Calculated properties

crystal & symmetry & system & theory & result \\
\hline
CdHg$_{4}$Se$_{4}$Te & Cm & - & PBEsol & mean distance from the Hg site to its 4 nearest neighbours 2.695 Å \\
Ru$_{4}$Al$_{3}$Sn & Pmmm & at the lattice parameters of Ru$_{4}$Al$_{3}$Ge & HISS+SOC & computed band gap 0.00 eV \\
Fe$_{2}$Co$_{3}$Ge & P$\bar{3}$m1 & - & optB88-vdW & density of states within about 0.2 eV of the Fermi level 0.993 states/eV per atom; spin polarisation near the Fermi level -64.02 %; largest spin moment on one atom 2.745 μB \\
TiNiIrSn & I-4m2 & on the lattice of TiIrRhSn & HISS & net magnetic moment 0.25 μB per atom \\
Ta$_{2}$Mo & P4/mmm & - & EAM (force field) & volume 17.1 Å³ per atom \\
Ag3CuAu2Sn2 & Amm2 & - & HSE06 & density of states within about 0.2 eV of the Fermi level 0.225 states/eV per atom \\
Lu$_{10}$CuAu & I4/mmm & - & r²SCAN & lattice constant a 4.826 Å; lattice constant c 27.36 Å; density 10.48 g/cm³; mean distance to the nearest neighbour 3.191 Å; shortest distance from Au to its first shell of neighbours 2.970 Å; longest distance from Au to its first shell of neighbours 2.970 Å \\
Mg$_{2}$NiAg & Fm$\bar{3}$m & - & LDA & elastic constant C44 64.29 GPa; Poisson's ratio (Hill average) 0.342; longitudinal speed of sound in a polycrystal 4.822 km/s; transverse speed of sound in a polycrystal 2.365 km/s; elastic Debye temperature 320.6 K \\